One N2 molecule in glassy Y2O3 was studied in transition-state theory on PBE0-D3(BJ) on r²SCAN+rVV10 geometries (remark: not checked against measurements; a learned potential made the glass; uncertain by an order of magnitude or more; a real film may be far more permeable; in some cells the gas is partly an ion, which semilocal DFT favours, or a lower path may be missing, or one of the path's saddles is unconfirmed, so the barrier may be too low), where its dilute-gas permeability at 25 °C (log10 of the value in mol/(m s Pa), median of 5 cells) equals -75.4, its dilute-gas permeability at 200 °C (log10 of the value in mol/(m s Pa), median of 5 cells) equals -53.3 and its dilute-gas permeability at 400 °C (log10 of the value in mol/(m s Pa), median of 5 cells) equals -42.0.
One HF molecule in glassy GeO2 (in the limiting constriction of one cell, whose centre lies 1.33 Å from the nearest atom of the undistorted network, shortest contact 1.31 Å for H···O) was studied in transition-state theory on r²SCAN+rVV10 (remark: not checked against measurements; a learned potential made the glass; the gas reacts beyond the saddle; one of the path's saddles is unconfirmed, so the barrier may be too low; uncertain by an order of magnitude or more; a real film may be far more permeable), where its decadic logarithm of the gas permeability coefficient in mol·m⁻¹·s⁻¹·Pa⁻¹ for that cell at infinite dilution and 200 °C equals -17.1 and its decadic logarithm of the gas permeability coefficient in mol·m⁻¹·s⁻¹·Pa⁻¹ for that cell at infinite dilution and 400 °C equals -16.6.
Within transition-state theory on r²SCAN+rVV10, one CO2 molecule in BSG oxide with a 4:15 B-to-Si atomic ratio (simulation cell Si30B8O72) (at one cell's bottleneck, in a ring of 9 Si, 1 B and 10 O atoms, centred 1.81 Å from the nearest atom of the undisturbed glass, closest contact C to O 2.49 Å) (remark: not checked against measurements; the glass is a bond-switching model; may hold only below about 10^4 Pa; uncertain by an order of magnitude or more; a real film may be far more permeable) is found to have a decadic logarithm of the gas permeability coefficient in mol·m⁻¹·s⁻¹·Pa⁻¹ for that cell at infinite dilution and 25 °C of -25.2.
One H2O molecule in glassy La2Si2O7 (at one cell's bottleneck, in a ring of 2 La, 3 Si and 5 O atoms, centred 1.29 Å from the nearest atom of the undisturbed glass, closest contact H to O 1.82 Å) was studied in transition-state theory on r²SCAN+rVV10 (remark: not checked against measurements; a learned potential made the glass; bonds of the glass change; for the intact gas, which may also react with the glass; a lower path may be missing; uncertain by an order of magnitude or more; a real film may be far more permeable), where its decadic logarithm of the gas permeability coefficient in mol·m⁻¹·s⁻¹·Pa⁻¹ for that cell at infinite dilution and 200 °C equals -23.3, its decadic logarithm of the gas permeability coefficient in mol·m⁻¹·s⁻¹·Pa⁻¹ for that cell at infinite dilution and 400 °C equals -21.0 and its decadic logarithm of the gas permeability coefficient in mol·m⁻¹·s⁻¹·Pa⁻¹ for that cell at infinite dilution and 900 °C equals -18.7.
One He atom in glassy As2Se3 (in the limiting constriction of one cell, whose centre lies 1.68 Å from the nearest atom of the undistorted network, shortest contact 2.70 Å for He···As) was studied in transition-state theory on r²SCAN+rVV10 (remark: not checked against measurements; a learned potential made the glass; a lower path may be missing; uncertain by an order of magnitude or more; a real film may be far more permeable), where its decadic logarithm of the gas permeability coefficient in mol·m⁻¹·s⁻¹·Pa⁻¹ for that cell at infinite dilution and 25 °C equals -22.9, its decadic logarithm of the gas permeability coefficient in mol·m⁻¹·s⁻¹·Pa⁻¹ for that cell at infinite dilution and 200 °C equals -19.3 and its decadic logarithm of the gas permeability coefficient in mol·m⁻¹·s⁻¹·Pa⁻¹ for that cell at infinite dilution and 400 °C equals -17.4.
Within transition-state theory on r²SCAN+rVV10, one H2 molecule in Si-rich a-SiN:H with 13 at.% H (Si52N56H16 model) (at one cell's bottleneck, in a ring of 9 Si and 5 N atoms, centred 1.3 Å from the nearest atom of the undisturbed glass, closest contact H to H 1.91 Å) (remark: not checked against measurements; the glass is a bond-switching model; uncertain by an order of magnitude or more; a real film may be far more permeable) is found to have a decadic logarithm of the gas permeability coefficient in mol·m⁻¹·s⁻¹·Pa⁻¹ for that cell at infinite dilution and 25 °C of -35.4, a decadic logarithm of the gas permeability coefficient in mol·m⁻¹·s⁻¹·Pa⁻¹ for that cell at infinite dilution and 200 °C of -27.3 and a decadic logarithm of the gas permeability coefficient in mol·m⁻¹·s⁻¹·Pa⁻¹ for that cell at infinite dilution and 400 °C of -23.2.
One Ne atom in amorphous Al2SiO5 was studied in transition-state theory on PBE0-D3(BJ) on r²SCAN+rVV10 geometries (remark: not checked against measurements; a learned potential made the glass; uncertain by an order of magnitude or more; a real film may be far more permeable), where its dilute-gas permeability at 25 °C (log10 of the value in mol/(m s Pa), median of 5 cells) equals -44.4, its dilute-gas permeability at 200 °C (log10 of the value in mol/(m s Pa), median of 5 cells) equals -33.2, its dilute-gas permeability at 400 °C (log10 of the value in mol/(m s Pa), median of 5 cells) equals -27.5 and its dilute-gas permeability at 900 °C (log10 of the value in mol/(m s Pa), median of 5 cells) equals -21.7.
One Kr atom in glassy Nb2O5 was studied in transition-state theory on r²SCAN on r²SCAN+rVV10 geometries (remark: not checked against measurements; a learned potential made the glass; uncertain by an order of magnitude or more; a real film may be far more permeable; in some cells one of the path's saddles is unconfirmed, so the barrier may be too low, or the gas only turns or shifts at the saddle), where its dilute-gas permeability at 25 °C (log10 of the value in mol/(m s Pa), median of 5 cells) equals -67.7, its dilute-gas permeability at 200 °C (log10 of the value in mol/(m s Pa), median of 5 cells) equals -48.0 and its dilute-gas permeability at 400 °C (log10 of the value in mol/(m s Pa), median of 5 cells) equals -38.0.